Simulation summary

compound	space group	case	functional	remark	result
adsorbed C2H6 on bare Cu(100)	-	undissociated, 0.99 molecules/nm²	rev-vdW-DF2	the same calculation in r2SCAN+rVV10 missed its lab check	adsorption energy (negative if bound) -0.22 eV
isolated Rh adatom on Zr(0001)	-	-	r²SCAN+rVV10	this method missed its lab check on metal adatoms; the adatom is metastable, as it's lower once it enters or rearranges the surface; the slab's magnetism may be an artefact	adsorption energy from the free atom (negative if bound) -6.530 eV
N on O's site near the interface of Al2O3 on Al0.25Ga0.75N(0001)	-	0.7 Å into the amorphous Al2O3 from interface 1, the Ga face, (0001), of Al0.25Ga0.75N against Al2O3, at a site bonded to 2 Al + 1 Ga, Fermi level at the VBM of Al0.25Ga0.75N, against N2 molecules and O2 molecules	DFT (r2SCAN)	one site in one model; a lower electronic state wasn't relaxed; not checked against measurements	formation energy (charge +3) 4.69 eV
β-Si3N4(0001) slab with 6.0 NH2 and 6.0 NH surface sites per nm²	-	reaction Ta-N-H* + TaCl5 → Ta-N-TaCl4* + HCl (next cycle's ligand exchange; following N-H* + TaCl5 → N-TaCl4* + HCl and then N-TaCl4* + NH3 → N-TaCl3(NH2)* + HCl and then N-TaCl3(NH2)* + NH3 → N-TaCl2(NH2)2* + HCl and then N-TaCl2(NH2)2* + NH3 → N-TaCl(NH2)3* + HCl and then N-TaCl(NH2)3* + NH3 → N-Ta(NH2)4* + HCl; the grafted Ta is bonded to one NH of the surface), slab area 1.50 nm² per cell	r²SCAN+rVV10	this method missed its lab check on barriers; a lower path may exist; the saddle may be that of another motion	activation barrier (from the adsorbed state) 0.71 eV; transition-state energy (relative to the separated reactants) -1.42 eV; reverse barrier (from an intermediate) 0.29 eV; overall barrier (largest rise from any state to a later one, desorption included) 1.12 eV
short-circuited Al(001)/BaTiO3(001)/Al(001) capacitor with a tetragonal P4mm film	-	16 cation planes thick, ending in TiO2 below and BaO above, fcc Al strained to fit the film, started as one domain, polarized away from the top interface, planes counted from the interface that the polarization points away from	r²SCAN+rVV10	not checked against measurements; an electrode reconstructed	mean cation Bader charge in cation plane 13 1.55 e; mean cation Bader charge in cation plane 14 2.24 e; mean cation Bader charge in cation plane 15 1.56 e; mean cation Bader charge in cation plane 16 1.95 e
hydroxyl-covered monoclinic ZrO2(-111) with a bridging OH density of 4.5 × 10¹⁴ cm⁻²	-	C atom (bonded to 2 H, C and S) of intact adsorbed BuSH, coverage = 0.75/nm2	r²SCAN ΔSCF on r²SCAN+rVV10 geometries	not checked against measurements; at best metastable, as a reacted form is lower; a bond of the surface opens	core-level C 1s binding-energy shift (relative to C bonded to 2 H, C and S in gaseous BuSH) -1.17 eV; initial-state part of the C 1s shift (relative to C bonded to 2 H, C and S in gaseous BuSH) 0.09 eV; final-state (screening) part of the C 1s shift (relative to C bonded to 2 H, C and S in gaseous BuSH) -1.26 eV
single Mo adatom at a close-packed step of Al(100)	-	-	r²SCAN+rVV10	a lower site may have been missed; the adatom is metastable, as it's lower once it enters or rearranges the surface; functionals disagree on its spin	distance to the nearest Al atom (at the step's foot) 2.53 Å; magnitude of its Hirshfeld spin moment (at the step's foot) 1.77 μB
monoclinic ZrO2, space group P21/c, with Ti substituted on 12.5% of the cation sublattice	-	εxx = εyy = -2% referred to the polar phase's (111) plane, this phase's own lowest-energy orientation, one SQS realization, Zr28Ti4O64	DFT (PBEsol)	not checked against measurements; the monoclinic phase is strongly distorted	energy relative to the polar Pca21 film -13.9 meV per formula unit
bare GaAs (110) substrate	-	C atom (bonded to 3 H and Pt; C-Pt 2.03 Å) of intact adsorbed Pt(MeCp)Me3, coverage = 0.74/nm2	r²SCAN ΔSCF on r²SCAN+rVV10 geometries	not checked against measurements; partly dissociated, with a bond stretched by over 18%; less sure, as electrons probably drifted into a level that the hole pulls down	core-level C 1s binding-energy shift (relative to C bonded to 3 H and Pt in gaseous Pt(MeCp)Me3) 0.29 eV; final-state (screening) part of the C 1s shift (relative to C bonded to 3 H and Pt in gaseous Pt(MeCp)Me3) -1.45 eV
Al(C2H5)3Cl(a) → Al(C2H5)2Cl(a) + C2H5(a), RuAl(110), Al/Ru termination	-	-	harmonic transition-state theory on rev-vdW-DF2	this method missed its lab check on barriers; a bond is so stretched that an adsorbate may be little more than its pieces	log10 of the forward rate constant in s⁻¹ (200 °C) 8.0; log10 of the forward rate constant in s⁻¹ (300 °C) 8.8; log10 of the forward rate constant in s⁻¹ (400 °C) 9.4
CuAl	C2/m	vacancy–hydrogen complex (V_Cu–H_i), Cu vacancy on Wyckoff 4i, NN Al at 2.38 Å, β = 125°	LAK + defect scattering theory	not checked against measurements	residual resistivity in the dilute limit (averaged over directions) 5.93 μΩ cm per at.%
aluminum nitride	-	sulfur–lithium complex (S_N–Li_Al), charge 0, spin 1/2, about Cs symmetry, nucleus: S with 1 Li at 2.17 Å and 3 Al at 2.19 to 2.26 Å, part of the defect, 3.12 Å from the atom with the most spin	DD-PBE0 on HSE06 geometries	-	quadrupole coupling eQVzz/h of ³³S 6.18 MHz; net spin on the atom (in its Voronoi cell) 0.040 electrons